Calculated properties

formula; case; functional; remark; result
gas-phase reaction ScF3 → ScF2 + F; -; PBE0-D3(BJ); not checked against measurements; "BDE at 298 K 642.5 kJ/mol; reaction entropy at a temperature of 298 K and a pressure of 1 bar 137 J/(mol K)"
gas-phase reaction Ru(MeCp)(dmpd) → Ru(dmpd) + MeCp; dmpd: 2,4-dimethylpentadienyl; ωB97M(2)//PBE0-D3(BJ); "not checked against measurements; far from the other functionals"; BDE at 298 K 573.4 kJ/mol
gas-phase reaction BiCl2(NiPr2) → BiCl2 + NiPr2; -; PBE0-D3(BJ); not checked against measurements; "BDE at 298 K 175.5 kJ/mol; reaction entropy at a temperature of 298 K and a pressure of 1 bar 191 J/(mol K)"
the gas-phase reaction AuCl(N2) → AuCl + N2; -; ωB97M-V//PBE0-D3(BJ); this method missed its lab check; "BDE at 298 K 95.8 kJ/mol; Δ_rG (298 K, 1 bar) 54 kJ/mol; Δ_rG (500 K, 1 bar) 24 kJ/mol; Δ_rG (700 K, 1 bar) -5 kJ/mol"
gas-phase reaction Pd(PF3)2 → Pd(PF3) + PF3; -; r2SCAN-D4//PBE0-D3(BJ); not checked against measurements; BDE at 298 K 139.7 kJ/mol
gas-phase reaction Si(tBu)Cl3 → SiCl3 + tBu; -; r2SCAN-D4//PBE0-D3(BJ); -; BDE at 298 K 315.9 kJ/mol
gas-phase reaction SeMe(NEtMe) → SeMe + NEtMe; -; ωB97M-V//PBE0-D3(BJ); not checked against measurements; "BDE at 298 K 194.6 kJ/mol; Δ_rG (298 K, 1 bar) 142 kJ/mol; Δ_rG (500 K, 1 bar) 105 kJ/mol; Δ_rG (700 K, 1 bar) 70 kJ/mol"
the gas-phase reaction TaH → Ta + H; -; CCSD(T)//PBE0-D3(BJ); "not checked against measurements; spin-orbit coupling is treated only roughly; a ground state's spin is unsure"; BDE at 298 K 221.5 kJ/mol
gas-phase reaction TeH(NHMe) → TeH + NHMe; -; r2SCAN-D4//PBE0-D3(BJ); "not checked against measurements; spin-orbit coupling is treated only roughly"; BDE at 298 K 169.6 kJ/mol
gas-phase reaction GeCl3(iPr-amd) → GeCl3 + iPr-amd; iPr-amd: N,N'-diisopropylacetamidinato; ωB97M(2)//PBE0-D3(BJ); not checked against measurements; BDE at 298 K 335.5 kJ/mol
gas-phase reaction ScCp2(SMe) → ScCp2 + SMe; -; PBE0-D3(BJ); not checked against measurements; "BDE at 298 K 338.5 kJ/mol; reaction entropy at a temperature of 298 K and a pressure of 1 bar 183 J/(mol K)"
gas-phase reaction MoCl4(PMe3)2 → MoCl4(PMe3) + PMe3; -; PBE0-D3(BJ); this method missed its lab check; "BDE at 298 K 134.6 kJ/mol; reaction entropy at a temperature of 298 K and a pressure of 1 bar 157 J/(mol K)"
gas-phase reaction ReCp(C2Me2)(CO)2 → ReCp(CO)2 + butyne; C2Me2: 2-butyne, butyne: 2-butyne; ωB97M-V//PBE0-D3(BJ); not checked against measurements; "BDE at 298 K 206.0 kJ/mol; Δ_rG (298 K, 1 bar) 153 kJ/mol; Δ_rG (500 K, 1 bar) 117 kJ/mol; Δ_rG (700 K, 1 bar) 81 kJ/mol"
gas-phase reaction MoCl5(NCMe) → MoCl5 + MeCN; NCMe: acetonitrile; ωB97M-V//PBE0-D3(BJ); this method missed its lab check; "BDE at 298 K 58.2 kJ/mol; Δ_rG (298 K, 1 bar) 14 kJ/mol; Δ_rG (500 K, 1 bar) -18 kJ/mol; Δ_rG (700 K, 1 bar) -50 kJ/mol"
the gas-phase reaction Ni(dmp)2 → Ni(dmp) + dmp; dmp: 3-dimethylaminopropyl; PBE0-D3(BJ); not checked against measurements; "BDE at 298 K 282.1 kJ/mol; reaction entropy at a temperature of 298 K and a pressure of 1 bar 254 J/(mol K)"
gas-phase reaction CrI3 → CrI2 + I; -; ωB97M(2)//PBE0-D3(BJ); -; BDE at 298 K 165.0 kJ/mol
gas-phase reaction IrF6 → IrF5 + F; -; r2SCAN-D4//PBE0-D3(BJ); not checked against measurements; BDE at 298 K 362.8 kJ/mol
gas-phase reaction HfCl3(StBu) → HfCl3 + StBu; -; ωB97M-V//PBE0-D3(BJ); not checked against measurements; "BDE at 298 K 375.5 kJ/mol; Δ_rG (298 K, 1 bar) 323 kJ/mol; Δ_rG (500 K, 1 bar) 285 kJ/mol; Δ_rG (700 K, 1 bar) 248 kJ/mol"
gas-phase reaction In(NMe2)3 → In(NMe2)2 + NMe2; -; ωB97M-V//PBE0-D3(BJ); not checked against measurements; "BDE at 298 K 232.4 kJ/mol; Δ_rG (298 K, 1 bar) 176 kJ/mol; Δ_rG (500 K, 1 bar) 135 kJ/mol; Δ_rG (700 K, 1 bar) 94 kJ/mol"
the gas-phase reaction SnH3Br → SnH2Br + H; -; PBE0-D3(BJ); -; "BDE at 298 K 296.2 kJ/mol; reaction entropy at a temperature of 298 K and a pressure of 1 bar 125 J/(mol K)"
gas-phase reaction AlHBr2 → AlBr2 + H; -; ωB97M-V//PBE0-D3(BJ); not checked against measurements; "BDE at 298 K 348.7 kJ/mol; Δ_rG (298 K, 1 bar) 314 kJ/mol; Δ_rG (500 K, 1 bar) 290 kJ/mol; Δ_rG (700 K, 1 bar) 266 kJ/mol"
gas-phase reaction TaF5(PMe3) → TaF5 + PMe3; -; r2SCAN-D4//PBE0-D3(BJ); not checked against measurements; BDE at 298 K 119.2 kJ/mol
gas-phase reaction Zr(OH) → Zr + OH; -; CCSD(T)//PBE0-D3(BJ); "not checked against measurements; spin-orbit coupling is treated only roughly; a ground state's spin is unsure"; BDE at 298 K 508.5 kJ/mol
gas-phase reaction AlHCl2 → AlCl2 + H; -; r2SCAN-D4//PBE0-D3(BJ); not checked against measurements; BDE at 298 K 334.4 kJ/mol
the gas-phase reaction GeH3(vinyl) → GeH3 + vinyl; -; ωB97M-V//PBE0-D3(BJ); not checked against measurements; "BDE at 298 K 354.3 kJ/mol; Δ_rG (298 K, 1 bar) 305 kJ/mol; Δ_rG (500 K, 1 bar) 272 kJ/mol; Δ_rG (700 K, 1 bar) 239 kJ/mol"
gas-phase reaction GaMe2(NHiPr) → GaMe2 + NHiPr; -; r2SCAN-D4//PBE0-D3(BJ); not checked against measurements; BDE at 298 K 342.6 kJ/mol
gas-phase reaction WPhCl5 → WCl5 + Ph; -; PBE0-D3(BJ); "not checked against measurements; spin-orbit coupling is treated only roughly"; "BDE at 298 K 135.3 kJ/mol; reaction entropy at a temperature of 298 K and a pressure of 1 bar 180 J/(mol K)"
gas-phase reaction Hf(iPr)4 → Hf(iPr)3 + iPr; -; ωB97M(2)//PBE0-D3(BJ); not checked against measurements; BDE at 298 K 312.7 kJ/mol
the gas-phase reaction Zr(OH)(OMe)3 → Zr(OMe)3 + OH; -; r2SCAN-D4//PBE0-D3(BJ); not checked against measurements; BDE at 298 K 502.5 kJ/mol
the gas-phase reaction ReBr(CO)5 → Re(CO)5 + Br; -; ωB97M(2)//PBE0-D3(BJ); -; BDE at 298 K 325.5 kJ/mol
gas-phase reaction Ta(iPr)Cl4 → TaCl4 + iPr; -; CCSD(T)//PBE0-D3(BJ); -; BDE at 298 K 205.4 kJ/mol
gas-phase reaction Nb(iPr)F4 → NbF4 + iPr; -; CCSD(T)//PBE0-D3(BJ); not checked against measurements; BDE at 298 K 217.7 kJ/mol